Relaxed structures from a DFT study of Ag on Zn's site in MgZnO2 (Pmc21)

They can include metastable forms and reference structures, such as a clean host or a free molecule. Learned potentials proposed many of the starting structures, and made any amorphous part.

A periodic cell (AgMg16O32Zn15, charge -1), relaxed in r2SCAN:
64
Lattice="-6.5291 5.614 5.1527 -6.5291 5.614 -5.1527 -6.5291 -5.614 5.1527" pbc="T T T"
Mg -6.552 4.629 -2.581
Mg -9.787 4.679 -2.567
O -8.187 3.725 -1.983
O -4.898 3.746 -1.999
O -9.827 6.547 -1.971
Mg -9.781 0.948 -0.028
Mg -6.531 0.952 -0.011
Mg -3.268 0.952 -0.012
Zn -4.899 3.749 -0.012
Zn -11.431 3.769 -0.022
Zn -8.164 3.75 -0.003
Mg -9.792 6.585 -0.01
Zn -11.428 9.362 0.005
O -11.43 1.872 0.258
O -8.157 1.865 0.579
O -4.899 1.861 0.568
O -13.067 4.717 0.594
O -9.792 4.715 0.593
O -6.525 4.673 0.623
O -11.428 7.479 0.592
O -13.062 10.304 0.596
Mg -9.772 -0.99 2.57
Mg -6.541 -0.934 2.588
Zn -14.701 1.867 2.573
Ag -11.409 1.851 2.568
Zn -8.153 1.867 2.572
Zn -4.898 1.866 2.559
Mg -16.328 4.638 2.582
Mg -6.529 4.639 2.58
Mg -13.071 4.687 2.57
Mg -9.788 4.686 2.569
Zn -14.702 7.481 2.573
Zn -11.427 7.469 2.581
O -4.899 -1.83 3.124
O -16.303 6.5 3.149
O -8.139 -1.894 3.169
O -6.498 0.934 3.182
O -4.9 3.743 3.17
O -14.691 3.755 3.161
O -8.166 3.755 3.159
O -13.075 6.562 3.176
O -9.779 6.561 3.175
O -13.298 0.773 3.279
O -9.541 0.762 3.289
O -11.43 4.031 3.274
Mg -6.548 -4.666 5.127
Zn -8.164 -1.864 5.149
Mg -6.536 0.972 5.142
Zn -14.68 3.747 5.149
Zn -8.174 3.748 5.147
Mg -13.067 0.947 5.179
Mg -9.787 0.944 5.187
Zn -11.429 3.752 5.188
O -8.173 -3.75 5.732
O -14.701 1.876 5.749
O -16.323 4.69 5.748
O -9.802 -0.944 5.779
O -11.427 1.86 5.778
O -8.154 1.878 5.751
O -13.085 4.714 5.782
O -9.772 4.713 5.779
Zn -14.68 1.864 7.724
Zn -11.428 1.868 7.796
O -13.081 0.885 8.304

A periodic cell (AgMg16O32Zn15, charge +1, atomic moments summing to 1.8 μB), relaxed in r2SCAN:
64
Lattice="-6.5291 5.614 5.1527 -6.5291 5.614 -5.1527 -6.5291 -5.614 5.1527" pbc="T T T"
Mg -6.546 4.573 -2.598
O -8.186 3.736 -1.982
O -4.898 3.746 -1.984
O -9.799 6.536 -1.977
Mg -9.771 0.939 -0.024
Mg -6.533 0.964 -0.004
Mg -3.264 0.963 -0.003
Zn -8.161 3.741 0.001
Zn -4.899 3.736 0.003
Zn -11.43 3.819 -0.029
Mg -9.795 6.585 0
Zn -11.428 9.352 -0.001
O -11.429 1.9 0.531
O -8.173 1.859 0.599
O -4.898 1.854 0.588
O -13.069 4.71 0.587
O -9.789 4.708 0.587
O -6.53 4.671 0.624
O -11.427 7.476 0.592
O -13.058 10.309 0.593
Mg -9.778 -1.043 2.554
Mg -6.532 -0.956 2.573
Mg -3.265 -0.955 2.571
Zn -14.717 1.873 2.571
Zn -8.138 1.871 2.571
Zn -4.898 1.865 2.564
Mg -16.331 4.634 2.591
Mg -6.526 4.635 2.589
Mg -13.107 4.731 2.55
Mg -9.75 4.73 2.55
Zn -14.709 7.487 2.572
Zn -11.427 7.475 2.579
Ag -11.421 1.92 2.681
O -4.898 -1.869 3.146
O -8.138 -1.881 3.171
O -13.18 0.808 3.217
O -9.67 0.802 3.22
O -6.526 0.922 3.176
O -14.68 3.742 3.162
O -8.177 3.741 3.16
O -4.899 3.73 3.171
O -11.43 3.981 3.181
O -16.339 6.523 3.16
O -13.08 6.574 3.182
O -9.774 6.574 3.182
Mg -6.557 -4.676 5.129
Zn -8.17 3.748 5.149
Zn -8.166 -1.873 5.153
Mg -13.081 0.921 5.204
Mg -9.772 0.918 5.206
Mg -6.531 0.973 5.152
Zn -14.685 3.748 5.151
Zn -11.429 3.787 5.166
O -14.691 1.868 5.738
O -11.427 1.865 5.676
O -8.164 1.869 5.739
O -16.327 4.695 5.745
O -8.154 -3.754 5.752
O -9.797 -0.946 5.778
O -13.067 4.703 5.757
O -9.79 4.702 5.755
Zn -14.675 1.871 7.723
Zn -11.428 1.867 7.707
O -13.045 0.908 8.313

A periodic cell (AgMg16O32Zn15, atomic moments summing to 0.9 μB), relaxed in r2SCAN with forces of up to 0.14 eV/Å left:
64
Lattice="-6.5291 5.614 5.1527 -6.5291 5.614 -5.1527 -6.5291 -5.614 5.1527" pbc="T T T"
Mg -6.555 4.634 -2.569
Mg -9.792 4.672 -2.577
O -8.188 3.732 -1.987
O -4.907 3.747 -1.99
O -9.824 6.538 -1.973
Mg -9.747 0.934 -0.041
Mg -13.049 0.957 0.007
Mg -6.527 0.957 -0.009
Mg -3.258 0.959 0.004
Zn -4.907 3.744 -0.002
Zn -11.422 3.799 -0.032
Zn -8.159 3.752 -0.004
Mg -9.793 6.586 -0.009
Zn -11.433 9.356 0.004
O -11.369 1.896 0.444
O -8.154 1.867 0.583
O -4.896 1.858 0.576
O -13.067 4.711 0.584
O -9.79 4.713 0.592
O -6.53 4.673 0.641
O -11.428 7.477 0.595
O -13.059 10.313 0.606
Mg -9.776 -1.044 2.551
Mg -6.535 -0.949 2.58
Zn -14.707 1.864 2.587
Ag -11.36 1.902 2.624
Zn -8.135 1.869 2.563
Zn -4.901 1.866 2.561
Mg -6.535 4.643 2.601
Mg -13.121 4.721 2.551
Mg -9.787 4.7 2.56
Zn -14.708 7.49 2.561
Zn -11.431 7.474 2.583
O -4.897 -1.86 3.133
O -16.326 6.514 3.143
O -8.137 -1.892 3.174
O -9.615 0.766 3.206
O -6.514 0.921 3.178
O -8.184 3.748 3.163
O -4.908 3.738 3.174
O -14.701 3.752 3.163
O -11.472 3.999 3.206
O -13.084 6.573 3.177
O -9.784 6.557 3.188
O -13.234 0.816 3.278
Mg -6.53 0.971 5.143
Zn -14.681 3.741 5.149
Zn -8.166 -1.874 5.155
Mg -13.089 0.931 5.199
Mg -9.78 0.921 5.166
Zn -11.439 3.766 5.162
Zn -8.169 3.75 5.153
O -8.15 -3.755 5.747
O -11.424 1.857 5.705
O -8.165 1.866 5.729
O -16.324 4.689 5.74
O -9.801 -0.944 5.771
O -14.704 1.874 5.765
O -13.075 4.707 5.768
O -9.793 4.7 5.76
Mg -9.812 -0.979 7.734
Zn -14.679 1.859 7.741
Zn -11.425 1.867 7.721
O -13.047 0.907 8.334

A periodic cell (AgMg16O32Zn15, atomic moments summing to 0.9 μB), relaxed in r2SCAN with forces of up to 0.10 eV/Å left:
64
Lattice="-6.5291 5.614 5.1527 -6.5291 5.614 -5.1527 -6.5291 -5.614 5.1527" pbc="T T T"
Mg -6.547 4.531 -2.588
Mg -9.787 4.652 -2.537
O -8.189 3.698 -1.958
O -4.891 3.723 -1.964
O -9.818 6.526 -1.951
Mg -3.271 0.944 0.014
Mg -9.82 0.955 0.049
Mg -6.543 0.951 0.025
Zn -8.153 3.724 0.021
Zn -4.889 3.729 0.023
Zn -11.431 3.769 0.003
Mg -13.071 6.579 0.017
Mg -9.799 6.579 0.013
Zn -11.413 9.341 0.026
O -11.478 1.883 0.505
O -8.176 1.845 0.618
O -4.902 1.841 0.601
O -13.065 4.71 0.617
O -9.782 4.706 0.599
O -11.433 7.461 0.619
O -13.062 10.29 0.605
O -6.523 4.651 0.657
Mg -9.793 -0.971 2.602
Mg -6.535 -0.95 2.601
Zn -14.724 1.852 2.586
Zn -8.18 1.851 2.608
Zn -4.908 1.855 2.584
Mg -16.313 4.632 2.619
Mg -6.506 4.622 2.617
Mg -13.062 4.691 2.581
Mg -9.714 4.709 2.561
Zn -14.724 7.444 2.609
Zn -11.418 7.45 2.608
Ag -11.638 1.959 2.743
O -8.152 -1.867 3.188
O -4.902 -1.859 3.161
O -6.524 0.917 3.202
O -14.663 3.734 3.184
O -8.146 3.739 3.187
O -4.879 3.726 3.196
O -11.36 3.997 3.234
O -16.346 6.499 3.219
O -13.074 6.542 3.21
O -9.762 6.555 3.201
O -13.253 0.71 3.253
O -9.703 0.85 3.263
Mg -6.56 -4.679 5.155
Zn -8.165 -1.871 5.174
Mg -13.08 0.9 5.219
Mg -9.796 0.933 5.197
Zn -14.682 3.74 5.178
Zn -8.178 3.726 5.171
Zn -11.412 3.762 5.204
O -11.448 1.854 5.75
O -8.174 -3.759 5.761
O -9.797 -0.938 5.807
O -14.694 1.856 5.758
O -8.172 1.852 5.78
O -16.32 4.688 5.78
O -13.061 4.696 5.784
O -9.776 4.7 5.804
Zn -14.674 1.882 7.745
Zn -11.435 1.861 7.769
O -13.066 0.887 8.33

A periodic cell (AgMg16O32Zn15, atomic moments summing to 0.9 μB), relaxed in r2SCAN:
64
Lattice="-6.5291 5.614 5.1527 -6.5291 5.614 -5.1527 -6.5291 -5.614 5.1527" pbc="T T T"
Mg -6.585 4.625 -2.619
O -8.203 3.737 -2.009
O -4.911 3.79 -2.023
O -9.864 6.538 -1.984
Mg -9.781 0.955 -0.048
Mg -6.535 0.953 -0.039
Mg -3.293 0.954 -0.036
Zn -11.44 3.747 -0.005
Zn -8.178 3.76 -0.029
Zn -4.914 3.763 -0.032
Mg -9.825 6.582 -0.017
Zn -11.44 9.373 -0.024
O -11.442 1.837 0.462
O -8.16 1.874 0.545
O -4.915 1.879 0.547
O -13.073 4.705 0.576
O -9.808 4.705 0.575
O -6.545 4.703 0.58
O -11.442 7.5 0.581
O -13.076 10.32 0.571
Mg -9.768 -0.984 2.533
Zn -14.821 1.909 2.523
Zn -8.067 1.922 2.521
Zn -4.921 1.895 2.535
Mg -9.815 4.671 2.55
Mg -6.54 4.673 2.548
Mg -6.536 -0.944 2.569
Mg -3.291 -0.943 2.568
Mg -13.071 4.663 2.553
Zn -14.701 7.481 2.559
Zn -11.441 7.493 2.565
Ag -11.442 1.613 2.678
O -8.153 -1.876 3.148
O -4.913 -1.871 3.146
O -14.718 3.771 3.137
O -8.169 3.78 3.137
O -4.913 3.771 3.137
O -16.34 6.537 3.132
O -13.074 6.545 3.149
O -13.339 0.85 3.191
O -9.544 0.855 3.189
O -6.501 0.924 3.168
O -11.44 3.873 3.198
O -9.805 6.551 3.151
Mg -6.573 -4.66 5.105
Zn -8.175 -1.856 5.128
Mg -6.531 0.97 5.135
Zn -14.695 3.757 5.126
Zn -11.442 3.769 5.134
Zn -8.183 3.759 5.126
Mg -13.124 0.963 5.156
Mg -9.761 0.962 5.154
O -8.195 -3.742 5.699
O -9.81 -0.912 5.732
O -11.442 1.846 5.67
O -14.733 1.885 5.73
O -8.152 1.886 5.731
O -16.332 4.706 5.722
O -13.081 4.709 5.756
O -9.801 4.708 5.754
Mg -9.815 -0.944 7.7
Zn -14.707 1.872 7.71
Zn -11.44 1.873 7.698
O -13.071 0.925 8.284

A periodic cell (AgMg40O80Zn39, charge -1), relaxed in r2SCAN:
160
Lattice="13.0582 0 0 6.5291 5.614 -10.3053 6.5291 11.228 5.1527" pbc="T T T"
Ag 8.177 7.467 -7.755
Mg 6.511 4.623 -7.732
Mg 9.812 4.623 -7.733
Mg 13.053 4.661 -7.713
Mg 16.323 4.659 -7.714
Zn 11.438 7.491 -7.735
Zn 14.691 7.494 -7.734
Zn 17.943 7.486 -7.73
Mg 9.803 10.298 -7.73
Mg 13.059 10.276 -7.725
Mg 16.321 10.276 -7.725
Mg 19.575 10.298 -7.728
O 13.093 6.537 -7.133
O 16.288 6.534 -7.131
O 11.433 9.381 -7.137
O 14.69 9.379 -7.14
O 17.945 9.379 -7.136
O 13.063 12.147 -7.12
O 16.316 12.147 -7.121
O 19.561 12.182 -7.123
O 22.876 12.181 -7.122
O 6.289 6.387 -7.032
O 10.048 6.381 -7.025
O 21.218 9.64 -7.036
Zn 4.909 3.75 -5.165
Zn 8.164 3.752 -5.151
Zn 11.409 3.751 -5.164
Mg 13.049 6.579 -5.17
Mg 16.327 6.579 -5.167
Mg 19.591 12.166 -5.152
Mg 22.846 12.165 -5.151
Zn 14.688 3.743 -5.13
Mg 6.517 6.559 -5.135
Mg 9.807 6.559 -5.13
Zn 8.158 9.36 -5.134
Zn 11.411 9.359 -5.146
Zn 14.687 9.355 -5.149
Zn 17.963 9.357 -5.146
Mg 13.057 12.179 -5.147
Mg 16.323 12.178 -5.147
Zn 14.688 14.975 -5.144
Zn 17.96 14.961 -5.137
Zn 21.217 14.964 -5.134
Zn 24.475 14.961 -5.138
O 13.043 4.707 -4.564
O 16.335 4.706 -4.564
O 14.688 7.476 -4.562
O 11.422 13.074 -4.563
O 14.69 13.084 -4.562
O 17.958 13.074 -4.561
O 21.219 13.079 -4.552
O 13.05 15.912 -4.559
O 16.327 15.913 -4.559
O 6.535 4.679 -4.517
O 9.787 4.68 -4.512
O 8.162 7.47 -4.546
O 11.435 7.489 -4.531
O 17.944 7.486 -4.534
O 9.808 10.314 -4.501
O 13.059 10.308 -4.546
O 16.317 10.308 -4.546
O 19.567 10.314 -4.502
O 19.587 15.923 -4.541
O 22.848 15.923 -4.542
Zn 4.912 1.878 -2.58
Zn 8.164 1.872 -2.573
Zn 11.418 1.878 -2.578
Mg 6.53 4.656 -2.559
Mg 9.791 4.656 -2.555
Mg 13.048 4.675 -2.592
Mg 16.329 4.674 -2.592
Zn 8.157 7.477 -2.569
Zn 11.421 7.491 -2.56
Zn 14.685 7.478 -2.579
Zn 17.953 7.49 -2.562
Mg 13.059 10.262 -2.577
Mg 16.321 10.261 -2.577
Zn 11.411 13.06 -2.571
Zn 14.693 13.082 -2.569
Zn 17.973 13.059 -2.569
Zn 21.222 13.094 -2.556
Zn 14.692 1.883 -2.489
Mg 9.79 10.268 -2.545
Mg 19.588 10.268 -2.545
O 4.894 3.759 -1.988
O 8.16 3.751 -1.975
O 11.428 3.758 -1.984
O 14.689 3.803 -2.031
O 6.525 6.529 -1.957
O 9.792 6.53 -1.957
O 13.054 6.541 -1.963
O 16.321 6.541 -1.964
O 8.16 9.354 -1.969
O 11.43 9.371 -1.969
O 14.69 9.361 -1.982
O 17.949 9.37 -1.968
O 13.06 12.129 -1.972
O 16.323 12.127 -1.971
O 11.405 14.928 -1.996
O 17.973 14.925 -1.995
O 14.691 14.96 -1.987
O 21.217 14.974 -1.975
O 9.783 12.132 -1.938
O 19.602 12.132 -1.938
Mg 3.286 0.946 -0.031
Mg 13.04 0.946 -0.028
Mg 6.535 0.954 0.005
Mg 9.79 0.955 0.006
Zn 4.889 3.749 0.002
Zn 8.165 3.75 0.009
Zn 11.439 3.746 0.006
Zn 14.691 3.766 -0.016
Mg 6.528 6.57 0.009
Mg 9.795 6.571 0.009
Mg 13.058 6.579 0.006
Mg 16.323 6.58 0.005
Zn 8.164 9.356 0.014
Zn 11.431 9.363 0.013
Zn 14.693 9.359 0.009
Zn 17.953 9.362 0.014
Mg 9.787 12.193 0.036
Mg 13.061 12.182 -0.001
Mg 16.323 12.182 0.001
Mg 19.595 12.192 0.036
O 1.634 1.865 0.247
O 4.909 1.868 0.573
O 8.162 1.869 0.579
O 11.416 1.866 0.576
O 3.271 4.715 0.6
O 6.53 4.7 0.609
O 9.797 4.701 0.608
O 13.054 4.715 0.602
O 8.161 7.471 0.597
O 11.422 7.481 0.592
O 14.691 7.481 0.597
O 17.96 7.479 0.594
O 9.795 10.305 0.608
O 13.063 10.312 0.615
O 16.322 10.311 0.616
O 19.589 10.305 0.608
O 11.436 13.09 0.585
O 14.692 13.085 0.589
O 17.947 13.091 0.587
O 21.22 13.097 0.633
Zn 4.91 7.495 2.586
Zn 8.16 7.484 2.587
Zn 11.412 7.495 2.583
Zn 14.691 7.473 2.593
Mg 6.526 10.265 2.577
Mg 9.796 10.266 2.577
Mg 13.061 10.272 2.587
Mg 16.319 10.272 2.588
O 9.83 12.13 3.139
O 19.555 12.128 3.141
O 8.161 9.366 3.164
O 11.427 9.373 3.172
O 14.69 9.366 3.178
O 17.953 9.372 3.172
O 13.067 12.144 3.184
O 16.317 12.144 3.184

A periodic cell (AgMg40O80Zn39, charge +1, atomic moments summing to 1.8 μB), relaxed in r2SCAN:
160
Lattice="13.0582 0 0 6.5291 5.614 -10.3053 6.5291 11.228 5.1527" pbc="T T T"
Mg 6.519 4.569 -7.745
Mg 9.807 4.564 -7.744
Mg 13.056 4.647 -7.732
Mg 16.323 4.648 -7.732
Zn 11.458 7.497 -7.729
Zn 14.689 7.494 -7.731
Zn 17.921 7.498 -7.727
Mg 13.06 10.281 -7.732
Mg 16.316 10.282 -7.732
Mg 9.836 10.359 -7.745
Mg 19.539 10.359 -7.746
Ag 8.17 7.537 -7.595
O 6.407 6.423 -7.087
O 9.924 6.413 -7.085
O 13.064 6.532 -7.124
O 16.317 6.533 -7.123
O 11.415 9.368 -7.145
O 14.688 9.368 -7.144
O 17.96 9.369 -7.144
O 21.215 9.605 -7.111
O 13.059 12.147 -7.127
O 16.315 12.149 -7.129
O 19.563 12.203 -7.123
O 22.87 12.204 -7.123
Zn 14.691 3.75 -5.16
Mg 13.058 12.188 -5.154
Mg 16.32 12.188 -5.155
Mg 19.581 12.205 -5.152
Mg 22.856 12.208 -5.152
Zn 14.688 14.963 -5.171
Zn 17.953 14.974 -5.162
Zn 21.215 14.98 -5.154
Zn 24.478 14.978 -5.162
Zn 4.886 3.731 -5.147
Zn 8.158 3.721 -5.135
Zn 11.43 3.73 -5.146
Mg 6.503 6.533 -5.095
Mg 9.82 6.529 -5.096
Mg 13.062 6.566 -5.143
Mg 16.317 6.569 -5.142
Zn 8.16 9.419 -5.124
Zn 11.427 9.363 -5.145
Zn 14.685 9.361 -5.148
Zn 17.945 9.364 -5.144
O 13.056 4.696 -4.552
O 16.322 4.698 -4.55
O 8.163 7.484 -4.643
O 11.431 7.479 -4.566
O 14.689 7.478 -4.569
O 17.948 7.48 -4.567
O 13.055 10.313 -4.552
O 16.317 10.313 -4.553
O 11.433 13.101 -4.561
O 14.689 13.091 -4.561
O 17.946 13.098 -4.561
O 21.218 13.098 -4.563
O 6.526 4.668 -4.532
O 9.792 4.666 -4.528
O 9.804 10.326 -4.549
O 19.573 10.323 -4.548
O 13.066 15.926 -4.549
O 16.311 15.925 -4.549
O 19.579 15.929 -4.548
O 22.853 15.93 -4.548
Zn 4.901 1.868 -2.576
Zn 8.165 1.86 -2.568
Zn 11.432 1.868 -2.577
Zn 14.696 1.878 -2.589
Mg 6.53 4.638 -2.563
Mg 9.792 4.637 -2.56
Mg 13.052 4.661 -2.583
Mg 16.328 4.663 -2.581
Zn 8.159 7.483 -2.6
Zn 11.427 7.492 -2.572
Zn 14.686 7.489 -2.578
Zn 17.947 7.492 -2.573
Mg 9.797 10.274 -2.573
Mg 13.059 10.268 -2.577
Mg 16.322 10.268 -2.577
Mg 19.585 10.273 -2.572
Zn 11.423 13.07 -2.574
Zn 14.693 13.066 -2.572
Zn 17.965 13.069 -2.574
Zn 21.224 13.101 -2.573
O 4.891 3.748 -1.982
O 8.161 3.741 -1.976
O 11.432 3.747 -1.981
O 14.69 3.76 -1.988
O 6.534 6.529 -2.006
O 9.784 6.529 -2.005
O 13.054 6.533 -1.982
O 16.32 6.534 -1.981
O 8.162 9.353 -2.016
O 11.425 9.367 -1.991
O 14.69 9.365 -1.989
O 17.955 9.367 -1.991
O 9.789 12.14 -1.973
O 13.057 12.135 -1.969
O 16.327 12.136 -1.969
O 19.599 12.139 -1.975
O 17.974 14.947 -1.981
O 11.409 14.952 -1.982
O 14.69 14.955 -1.976
O 21.22 14.986 -1.992
Mg 3.289 0.941 -0.006
Mg 13.036 0.942 -0.005
Mg 6.531 0.956 -0.001
Mg 9.794 0.957 -0.001
Zn 8.164 3.744 0.006
Zn 4.901 3.751 0
Zn 11.425 3.75 0
Zn 14.693 3.821 -0.021
Mg 6.531 6.573 -0.021
Mg 9.792 6.573 -0.02
Mg 13.056 6.593 -0.012
Mg 16.326 6.594 -0.01
Zn 8.168 9.358 -0.014
Zn 11.429 9.367 0.001
Zn 14.696 9.364 0.004
Zn 17.962 9.367 0.001
Mg 9.793 12.186 -0.004
Mg 13.058 12.178 0.003
Mg 16.328 12.178 0.003
Mg 19.595 12.186 -0.006
O 1.634 1.907 0.559
O 4.895 1.866 0.602
O 8.162 1.86 0.595
O 11.43 1.866 0.604
O 3.272 4.715 0.596
O 6.53 4.701 0.598
O 9.796 4.702 0.599
O 13.053 4.715 0.596
O 8.162 7.475 0.569
O 11.417 7.48 0.574
O 14.69 7.479 0.587
O 17.965 7.48 0.576
O 9.791 10.314 0.593
O 13.06 10.308 0.604
O 16.329 10.308 0.604
O 19.599 10.314 0.592
O 11.425 13.08 0.593
O 14.693 13.072 0.597
O 17.963 13.079 0.593
O 21.223 13.097 0.584
Zn 4.92 7.512 2.568
Zn 8.155 7.484 2.561
Zn 11.398 7.51 2.565
Zn 14.686 7.504 2.58
Mg 6.537 10.28 2.564
Mg 9.786 10.279 2.564
Mg 13.055 10.276 2.575
Mg 16.325 10.277 2.575
O 8.161 9.366 3.152
O 11.415 9.385 3.16
O 14.69 9.385 3.166
O 17.966 9.387 3.161
O 13.055 12.147 3.184
O 16.332 12.149 3.184
O 9.788 12.152 3.186
O 19.601 12.153 3.187

A periodic cell (AgMg40O80Zn39, atomic moments summing to 0.9 μB), relaxed in r2SCAN with forces of up to 0.10 eV/Å left:
160
Lattice="13.0582 0 0 6.5291 5.614 -10.3053 6.5291 11.228 5.1527" pbc="T T T"
Mg 9.81 4.557 -7.757
Mg 19.515 10.34 -7.752
Mg 6.512 4.63 -7.721
Mg 13.055 4.647 -7.732
Mg 16.323 4.656 -7.728
Ag 8.265 7.535 -7.661
Zn 11.462 7.48 -7.746
Zn 14.691 7.491 -7.735
Zn 17.941 7.484 -7.714
Mg 9.797 10.325 -7.74
Mg 13.041 10.274 -7.732
Mg 16.297 10.279 -7.734
O 9.979 6.367 -7.1
O 13.078 6.524 -7.133
O 16.295 6.53 -7.13
O 11.403 9.362 -7.15
O 14.67 9.372 -7.144
O 17.926 9.379 -7.142
O 21.165 9.615 -7.101
O 13.05 12.145 -7.128
O 16.307 12.15 -7.132
O 19.551 12.196 -7.128
O 22.859 12.187 -7.129
O 6.367 6.437 -7.044
Zn 4.897 3.746 -5.165
Zn 8.15 3.736 -5.15
Zn 11.423 3.734 -5.161
Zn 14.692 3.751 -5.16
Mg 13.059 6.569 -5.164
Mg 16.32 6.576 -5.162
Zn 11.412 9.356 -5.151
Zn 14.681 9.358 -5.151
Mg 13.053 12.182 -5.156
Mg 16.314 12.184 -5.159
Mg 19.581 12.183 -5.158
Mg 22.847 12.188 -5.156
Zn 14.681 14.971 -5.161
Zn 17.959 14.962 -5.165
Zn 21.217 14.972 -5.15
Mg 9.813 6.527 -5.138
Mg 6.5 6.55 -5.119
Zn 8.141 9.376 -5.145
Zn 17.942 9.36 -5.149
Zn 24.483 14.973 -5.146
O 13.05 4.697 -4.564
O 16.326 4.703 -4.562
O 8.17 7.469 -4.605
O 11.426 7.473 -4.569
O 14.686 7.477 -4.568
O 13.046 10.308 -4.555
O 11.424 13.086 -4.568
O 14.684 13.089 -4.567
O 17.947 13.083 -4.568
O 21.213 13.086 -4.566
O 16.322 15.911 -4.569
O 19.582 15.923 -4.554
O 22.851 15.925 -4.55
O 6.527 4.675 -4.524
O 9.789 4.666 -4.533
O 17.938 7.488 -4.543
O 9.787 10.312 -4.549
O 16.308 10.314 -4.55
O 19.566 10.314 -4.534
O 13.062 15.929 -4.546
Zn 4.909 1.874 -2.589
Zn 8.169 1.866 -2.573
Zn 11.433 1.869 -2.57
Zn 14.698 1.879 -2.567
Mg 6.527 4.646 -2.563
Mg 9.791 4.642 -2.568
Mg 13.05 4.664 -2.593
Mg 16.327 4.668 -2.592
Zn 8.159 7.474 -2.595
Zn 11.42 7.484 -2.583
Zn 14.685 7.483 -2.582
Zn 17.944 7.491 -2.566
Mg 9.786 10.265 -2.577
Mg 13.054 10.261 -2.582
Mg 16.317 10.265 -2.578
Mg 19.583 10.263 -2.569
Zn 11.416 13.069 -2.578
Zn 14.683 13.07 -2.576
Zn 17.966 13.054 -2.579
Zn 21.22 13.092 -2.573
O 8.159 3.746 -1.98
O 4.888 3.752 -1.989
O 11.429 3.752 -1.988
O 14.689 3.773 -2.013
O 6.527 6.529 -1.987
O 9.787 6.524 -1.989
O 13.051 6.534 -1.984
O 16.316 6.534 -1.971
O 8.157 9.348 -1.999
O 11.42 9.362 -1.996
O 14.686 9.362 -1.989
O 17.949 9.37 -1.978
O 9.784 12.129 -1.971
O 13.053 12.127 -1.976
O 16.32 12.132 -1.971
O 19.599 12.128 -1.966
O 11.408 14.941 -1.996
O 17.977 14.925 -1.994
O 14.683 14.952 -1.989
O 21.219 14.974 -1.994
Mg 3.308 0.936 -0.029
Mg 6.545 0.951 -0.008
Mg 9.804 0.958 0.007
Mg 13.065 0.96 0.011
Zn 4.895 3.749 -0.003
Zn 8.162 3.746 0.004
Zn 11.425 3.747 -0.001
Zn 14.694 3.8 -0.03
Mg 6.528 6.573 -0.01
Mg 9.789 6.573 -0.014
Mg 13.053 6.588 -0.015
Mg 16.323 6.588 -0.002
Zn 8.164 9.358 -0.005
Zn 11.428 9.367 -0.006
Zn 14.696 9.363 0.002
Zn 17.96 9.366 0.009
Mg 9.792 12.188 0
Mg 13.059 12.18 -0.005
Mg 16.326 12.181 0.002
Mg 19.594 12.187 0.003
O 1.683 1.898 0.465
O 4.917 1.865 0.576
O 8.169 1.865 0.582
O 11.436 1.87 0.593
O 3.271 4.716 0.597
O 6.527 4.702 0.6
O 9.792 4.704 0.598
O 13.051 4.715 0.585
O 8.159 7.475 0.58
O 11.416 7.482 0.574
O 14.686 7.48 0.587
O 17.96 7.481 0.585
O 9.792 10.311 0.592
O 13.059 10.309 0.6
O 16.325 10.31 0.61
O 19.595 10.313 0.604
O 11.429 13.088 0.579
O 14.691 13.079 0.589
O 17.959 13.081 0.594
O 21.222 13.097 0.592
Zn 4.904 7.505 2.578
Zn 8.146 7.485 2.57
Zn 11.395 7.506 2.565
Zn 14.675 7.491 2.58
Mg 6.532 10.284 2.576
Mg 9.787 10.275 2.562
Mg 13.057 10.275 2.571
Mg 16.323 10.276 2.583
O 8.158 9.368 3.155
O 11.418 9.382 3.154
O 14.688 9.376 3.166
O 17.962 9.383 3.168
O 9.806 12.144 3.156
O 13.063 12.146 3.175
O 16.33 12.148 3.186
O 19.596 12.151 3.189
